aqueous [Co(C5H10NO2S)(H2O)3]⁺ ion, octahedral, quartet, ligand bound by 1 amine N, 1 carboxyl O and 1 thioether S; ligand, in any protonation state: L-methioninate
functional: B3LYP-D4/C-PCM with no outer waters
r(Co–O_carboxyl): 2.078 Å
Co-N(amino) bond length: 2.120 Å
bond length from Co to the ligand's thioether S: 2.529 Å
shortest Co–Ow bond distance: 2.129 Å
Co–H2O bond length (max): 2.177 Å